Calculated properties

a single Ta adatom at a close-packed step of Pt(100); transition-state theory on r2SCAN+rVV10 (remark: this method missed its lab check on barriers; the adatom is metastable, as it's lower once it enters or rearranges the surface; the program warned about an electronic state); rate per path of descending the step by a hop (25 °C) 6.2e-28 s⁻¹; rate per path of descending the step by a hop (100 °C) 5.9e-20 s⁻¹; rate per path of descending the step by a hop (250 °C) 7.2e-11 s⁻¹; rate per path of descending the step by a hop (400 °C) 7.9e-06 s⁻¹
amorphous In2O3, O atom (bonded to 4 In at 2.09 to 2.25 Å), defect-free, quenched sample 6; HSE06 on r2SCAN geometries (remark: such values missed their lab check; a learned potential made the glass); quadrupole coupling C_Q of ¹⁷O -2.02 MHz